Calculated properties

[DFT (LDA)] BaSbO3 (space group R-3): volume per atom = 14.7 Å³ per atom